Computed values

Ba2BiInSe5 in Pnma by r2SCAN+rVV10 → bulk modulus 33 GPa
CoRuAlSi in F-43m by r2SCAN → bulk modulus 233 GPa
Ra2P2S6 in P21/c by r2SCAN+rVV10 → bulk modulus 28 GPa
K2VMo7S16 in P1 by r2SCAN → bulk modulus 35 GPa
La3RhC4 in C2/m by r2SCAN → bulk modulus 98 GPa
HfReN3 in Cmcm by r2SCAN → bulk modulus 319 GPa
Ta13ZnC14 in R-3 by r2SCAN → bulk modulus 322 GPa
Ta2W6CoAl in Pmma by r2SCAN → bulk modulus 253 GPa
Ca3Y2Hf7Al2Te5 in I4/mmm by PBEsol → bulk modulus 69 GPa
Co3PtCu2 in P-3m1 by r2SCAN → bulk modulus 197 GPa
Mg29In2Te32 in P-42m by r2SCAN+rVV10 → bulk modulus 35 GPa
GaIr2O6 in Cmmm by r2SCAN → bulk modulus 257 GPa
Sn4TeSe7 in R3m by r2SCAN+rVV10 → bulk modulus 39 GPa
MgHgS2 in I-42d by r2SCAN → bulk modulus 59 GPa
BSe in R-3m by r2SCAN+rVV10 → bulk modulus 51 GPa
WMoSe2S2 in Pmma by r2SCAN+rVV10 → bulk modulus 54 GPa